Task: estimate the PBEsol result for the band of the bend of OH bonded to Si (mixed with the Si-O stretch of OH bonded to Si; the lower in wavenumber of 2 such; one mode per cell) at the reacting site before the step O-HfCl3* + NH3 → O-HfCl2(NH2)* + HCl (earlier: HfCl4 binds at O-H and loses Cl as HCl) on hydroxylated (101) face of α-cristobalite SiO2 with 4.9 OH nm⁻² present as single silanols (cell area 1.6 nm²) (remark: such values missed their lab check in r2SCAN+rVV10).
Answer: harm. freq. 870 cm⁻¹

Q: What does HSE06 on r2SCAN+rVV10 geometries give for wurtzite Al0.75Sc0.25N with C on 4.17% of the anion sites and O on 4.17% of the anion sites (stress-free, one quasi-random Al36Sc12C2N44O2 cell) (remark: this method missed its lab check)?
A: The computed band gap (counting any defect levels) is 3.72 eV.

Task: estimate the ωB97M-V/SMD//B3LYP-D4 result for the aqueous cleavage of the Si-Si bond of SiH3-SiH3 (a cluster model of silicon) by OH⁻ (2 further explicit waters, etchant at 1 mol/L, associative path) (remark: this method missed its lab check).
Answer: activation free energy at 25 °C (largest rise from the reactants or any earlier minimum) 37.6 kJ/mol, log10 of the Eyring rate constant per bond (s⁻¹) at 25 °C and 1 M etchant 6.2 and log10 of the dilute-limit bimolecular TST rate constant per bond in M⁻¹ s⁻¹ at 25 °C 6.2

Task: estimate the transition-state theory with Eckart tunneling on ωB97M-V//ωB97X-D3(BJ) result for the gas-phase abstraction Rh(C2H4)2(acac) + Cl → Rh(CH3C(O)CHC(CH2)O)(C2H4)2 + HCl (acac: acetylacetonate) (remark: not checked against measurements; a lower saddle may exist; the pair may be trapped as a complex).
Answer: log10 of the high-pressure-limit rate constant (cm³ molecule⁻¹ s⁻¹) at 100 °C -10.6, log10 of the high-pressure-limit rate constant (cm³ molecule⁻¹ s⁻¹) at 200 °C -10.8, log10 of the high-pressure-limit rate constant (cm³ molecule⁻¹ s⁻¹) at 300 °C -10.9 and log10 of the high-pressure-limit rate constant (cm³ molecule⁻¹ s⁻¹) at 400 °C -10.9

Q: What does PBEsol on r2SCAN+rVV10 geometries give for a shorted capacitor of polar (Pca21) Hf0.5Zr0.5O2 (111) between Rh(111) electrodes (6 cation planes thick, ordered alloy, fcc Rh strained to fit the film, abrupt single-domain model, polarization counted from cubic fluorite, polarized from bottom to top, with one O vacancy just under cation plane 6 from the bottom (by its place in the cubic fluorite), on a site that is fourfold in the bulk, one per 45 Å², neutral cell) (remark: not checked against measurements; includes a slide or shear of the stack)?
A: The E_f(vacancy) (vs. O2 at 0 K, uncorrected) is 5.13 eV.

Task: estimate the TASK on r2SCAN geometries result for Zn-substituted InSb (F-43m, 1.56% Zn occupancy on the In site, 2.3×10²⁰ cm⁻³) (periodic impurity array (q = 0), undoped r2SCAN+rVV10 latt. params., w/o SOC) (remark: not checked against measurements).
Answer: EV − EF 0.132 eV and conduction band edge energy measured from the Fermi level 0.552 eV

Task: estimate the HISS result for the H-decorated V_N near the interface between Si3N4 and the polar GaN surfaces (1.2 Å into amorphous Si3N4 from interface 1 (Ga face, (0001), of GaN)) (remark: one site in one model; not checked against measurements).
Answer: binding energy of H relative to a free H atom (positive if bound), charge state +1 before and after binding 2.26 eV, binding energy of H relative to a free H atom (positive if bound), charge state 0 before and after binding 3.12 eV and energy released on binding a free H atom with the Fermi level at the bottom of the GaN conduction band 2.41 eV

Q: What does harmonic transition-state theory on RPBE//rev-vdW-DF2 give for the reaction SiH2I2* → SiHI2* + H* on Si-terminated MnP-type RhSi(011) (axes b < a < c) precovered with 4.4 PF3 per nm² (surface cell area 1.58 nm²) (remark: the reactant is unbound in this method, so this means little)?
A: The decadic logarithm of the forward rate coefficient in s⁻¹ at 200 °C is -10.6, the decadic logarithm of the forward rate coefficient in s⁻¹ at 300 °C is -6.7 and the decadic logarithm of the forward rate coefficient in s⁻¹ at 400 °C is -3.9.

Q: What does r2SCAN+rVV10 give for Sc-substituted m-phase ZrO2 (P21/c) with a Sc cation fraction of 12.5% and a compensating O-vacancy fraction of 3.12% (epitaxially strained to the (001) plane of the polar phase at -2% biaxial strain, in its own lowest-energy orientation, single Zr28Sc4O62 SQS) (remark: not checked against measurements)?
A: The shortest cell edge in the pseudocubic setting is 4.963 angstrom, the length of the middle pseudocubic axis is 5.127 angstrom and the maximum pseudocubic lattice parameter is 5.381 angstrom.

Task: estimate the HSE06 result for a vacant As site near the interface of Al2O3 with As-terminated GaAs(001) (6.5 Å into the GaAs from interface 1, the upper As-terminated (001) face of GaAs against Al2O3, at a site bonded to 4 Ga, Fermi level at the VBM of GaAs, against grey As) (remark: one site in one model; not converged with the cell's size; not checked against measurements).
Answer: defect formation energy in charge state -1 4.28 eV

Q: What does r2SCAN give for interstitial H next to interstitial N in wurtzite GaN (space group P63mc) (net spin 0 μB at charge +2 and 1 μB at charge +1) (remark: a lower electronic state was found; the pair isn't bound at some charges; one charge would lose its carrier to a band; from an extrapolated curve; such barriers missed their lab check, and real ones can be far lower)?
A: The classical electron-capture energy barrier from the crossing of the configuration-coordinate curves, initial charge +2 is 0.87 eV.

Task: estimate the r2SCAN-D4//ωB97X-D3(BJ) result for the gas-phase ligand exchange Pt(CH2CHCH2)2 + GeH4 → PtH(CH2CHCH2) + GeH3CH2CHCH2 (remark: not checked against measurements).
Answer: singlet TS enthalpy at 298 K with respect to the isolated reactants (step 1 of 2) 29.2 kJ/mol

Task: estimate the r2SCAN result for the As_Ga defect in zinc blende GaP (space group F-43m, no. 216) (most favourable atomic arrangement for each defect charge) (remark: the same atoms are lower as another defect; not checked against measurements).
Answer: isotropic elastic dipole in charge state +2 with the Fermi level at the VBM (positive for lattice expansion) 2.8 eV

Q: What does RPBE on r2SCAN geometries give for Os migration by the vacancy mechanism in IrO2 (space group P42/mnm) (on Ir's site, paired with a vacancy of Ir) (remark: not checked against measurements)?
A: The Eb(solute–vacancy), with Eb > 0 for attraction is 0.49 eV.

Task: estimate the r2SCAN+rVV10 result for a free-standing (201) film of 8 cation layers cut from antipolar orthorhombic (Pbca) Hf0.5Zr0.5O2 (indexed on a 10.0 × 5.2 × 5.1 Å cell, Hf and Zr in alternate planes, with 6 H2O taken up on each face per 75 Å² cell) (remark: not checked against measurements; some molecules are loosely bound and turn easily; sensitive to the arrangement of H).
Answer: layer-averaged bond length for cation layer 1 (layer 1 at the face with the higher vacuum level) 2.116 angstrom, layer-averaged bond length for cation layer 2 (layer 1 at the face with the higher vacuum level) 2.140 angstrom, layer-averaged bond length for cation layer 3 (layer 1 at the face with the higher vacuum level) 2.141 angstrom, layer-averaged bond length for cation layer 4 (layer 1 at the face with the higher vacuum level) 2.141 angstrom, layer-averaged bond length for cation layer 5 (layer 1 at the face with the higher vacuum level) 2.141 angstrom and layer-averaged bond length for cation layer 6 (layer 1 at the face with the higher vacuum level) 2.141 angstrom

Task: estimate the r2SCAN result for an In atom (with a share of the trapped electrons; neighbours O at 2.08, 2.14, 2.23 and 2.28 Å; nearest metal In at 2.76 Å; 2.11 Å from the defect) at an O vacancy with one H 3.6 Å away (charge -1; as H on metal; the missing O was bonded to 2 In and 1 Zn; the metals nearest to the vacant site are In at 1.6 Å, In at 2.1 Å, In at 2.2 Å, Zn at 2.6 Å and Zn at 3.1 Å) in amorphous In-Ga-Zn oxide (In:Ga:Zn = 3:1:1) (remark: a learned potential made the glass; it may ionize in a larger cell; metals trap two of the electrons, and in HSE06 such forms are almost never as stable as charge +1).
Answer: number of s electrons gained within the atom's sphere on introducing the defect 0.12